Computed values

1. 2H-WS2 (space group P63/mmc) with F replacing 2.08% of the S atoms (7.7×10²⁰ cm⁻³), bulk layered, fixed cell of the undoped crystal (r2SCAN+rVV10), periodic neutral dopants, mirror-only m site, SOC excluded: LAK on r2SCAN+rVV10 geometries (remark: not checked against measurements; another form is close in energy, and other methods may prefer it) CBM weight on F 0.7 %, energy of the minority-spin conduction band edge relative to the majority-spin edge -0.006 eV
2. 2H polytype of MoSe2 (P63/mmc) with fluorine replacing 6.25% of the selenium (2.0×10²¹ dopant atoms per cm³), bulk layered, fixed cell of the undoped crystal (r2SCAN+rVV10), periodic neutral dopants, mirror-only m site, SOC excluded: r2SCAN on r2SCAN+rVV10 geometries (remark: not checked against measurements; another form is close in energy, and other methods may prefer it) CBM weight on F 2.3 %, energy of the minority-spin conduction band edge relative to the majority-spin edge 0.044 eV